Calculated properties

Crystal, Symmetry, Theory, Formation energy [eV per atom]
AgAu6Sn2, C2/m, r²SCAN, 0.03
NiIr2Se5, Cmcm, r2SCAN+rVV10, -0.28
Ba₃Al₂Se₆, #15, r2SCAN+rVV10, -1.84
K₂CuRh₃F₁₂, #12, r²SCAN, -2.03
CaLa₂Ni₄In₂, #12, r²SCAN, -0.34
Y2AuO2, I4/mmm, r²SCAN, -2.84
C₃H₁₀Cl₂N₂Pt, #57, r2SCAN+rVV10, -0.37
AgAuSb4, P2/m, r2SCAN+rVV10, 0.06
Ti₄BiN, #63, r²SCAN, -0.76
Rh₂Te₃, #167, r²SCAN, -0.43
Th₂IrCl₂, #12, r2SCAN+rVV10, -1.75
Ca₂UN₃, #71, r²SCAN, -1.56
BaFe₂Si₂, #139, r²SCAN, -0.22
Hf₂MnFe₃, #194, r²SCAN, -0.21
WPd₂Pt₃, #10, r²SCAN, -0.17
Cu₂GeF₈, #12, r2SCAN+U+rVV10, -2.16
ZrTa₂Ru₂, #63, r²SCAN, -0.41
Ba₂Au₄GeSi₃, #115, r²SCAN, -0.48
CaCu₄Si₃, #123, r²SCAN, -0.25
Ba2PbSbAs, P21/m, r2SCAN+rVV10, -0.97
Zr₆Co₂₃, #225, r²SCAN, -0.20
AcCdBiO, P4/nmm, r2SCAN+rVV10, -1.87
C8H10O5, P21, r2SCAN+rVV10, -0.40
TlAc₂InO₆, #14, r²SCAN, -2.50
Mg2Zr2Ir3, R-3m, r²SCAN, -0.72
SrSnSe₂, #123, r2SCAN+rVV10, -1.40
FePdBr₄, #82, r2SCAN+U+rVV10, -0.53
ScZrIr₆, #123, r²SCAN, -0.72
RbK₂CeI₆, #146, r2SCAN+U, -1.72
Y(OH)₂F, #11, r²SCAN, -2.65
MgAg6Zn12, R-3m, r²SCAN, -0.02
Ba₃Au₃Al, #12, r²SCAN, -0.70